Computed values

crystal, functional, remark, result
AlCpCl2 adsorbed on Al/Ir-terminated IrAl(110), rev-vdW-DF2, -, shortest bond from adsorbate Al to surface Ir 2.45 Å; shortest bond from adsorbate Al to surface Al 2.69 Å; shortest bond from adsorbate C to surface Ir 2.21 Å; shortest bond from adsorbate C to surface Al 2.33 Å; shortest bond from adsorbate Cl to surface Ir 2.56 Å; longest C-C bond length within the adsorbate 1.53 Å
reaction of [Cu(NH3)5]²⁺ with NH3 in water to give [Cu(NH3)6]²⁺, ωB97M-V/SMD//B3LYP-D4 with no outer waters, this method missed its lab check; the method's mean absolute error on like measurements is 8.1 log units, log10 of the binding constant at 25 °C -1.9; standard Gibbs energy of reaction at 25 °C 11.1 kJ/mol